DFT results

* LaPt8As2 (space group C2/m): DFT (r2SCAN) density 16.12 g/cm³, cohesive energy 5.57 eV/atom, states at Fermi level 0.43 per eV per atom
* LiNi4Si (space group Cmmm): DFT (r2SCAN) density 7.26 g/cm³, energy above competing phases 47 meV/atom, cohesive energy 4.40 eV/atom, states at Fermi level 0.51 per eV per atom